HSE06@PBE predicts that the neutral O vacancy in alpha-Al₂O₃ (40-atom cell) has a computed widest DOS gap near the Fermi level E_F of 4.997 eV and a computed energy gap between occupied and unoccupied states of 4.997 eV. When undoped Al2O3 (α (sapphire), R-3c) is measured, the band gap is 8.8 eV.
r²SCAN+D3(BJ)-ATM predicts that the neutral P vacancy (next to 3 Al and 1 Ga) in ordered Ga₀.₂Al₀.₈P (space group Imm2, #44) (30-atom cell) has a computed widest DOS gap near the Fermi level E_F of 0.772 eV and a computed energy gap between occupied and unoccupied states of 0.170 eV.